In2MoO6 (P42/mnm) / r2SCAN / lattice thermal conductivity in its best direction at 300 K by the Boltzmann equation in r2SCAN 8.04 W/(m K)
MgCdZn2O4 (#121) / r2SCAN / lattice thermal conductivity in its best direction at 300 K by the Boltzmann equation in r2SCAN 15.38 W/(m K)
(101)-oriented TiMoB surface (#63) / r2SCAN / work function 4.50 eV
ScNi4P3 (#123) / r2SCAN, from the Fermi surface / mean plasma frequency 4.89 eV
(001)-oriented MgNiIn4 surface (#123), ISPIN = 1 / r2SCAN+rVV10 / work function 3.45 eV
YAu2Al (#194) / the bands' velocities (r2SCAN, with PBEsol's spin-orbit correction) / plasma energy in r2SCAN, with any correction for spin-orbit coupling 4.38 eV
Ga2AlN3 (Imm2) / r2SCANh, of the electrons alone, at long wavelengths / birefringence 0.004 / refractive index 2.193
MnFeB (#12) / r2SCAN / calculated band gap 0.00 eV
La3Sb2Te (#71) / PBEsol / bulk modulus 59 GPa
YZn3Ga (#107) / r2SCAN, harmonic / top of the phonon spectrum by r2SCAN 260 cm⁻¹ / lowest phonon among the waves that double the cell (negative if imaginary) by r2SCAN 59 cm⁻¹ / ratio of the lowest phonon gap's upper edge to its lower (1 if there is no gap) by r2SCAN 1.16 / harmonic heat capacity per volume at 298 K by r2SCAN 2.228 MJ/(m³·K)
beta-magnesium silicide / LAK / calculated band gap in LAK 0.86 eV; vs measured: band gap = 0.77 eV (cubic)
Ho2Ni5B4 (C2/m) / r2SCAN / volume 11.6 Å³ per atom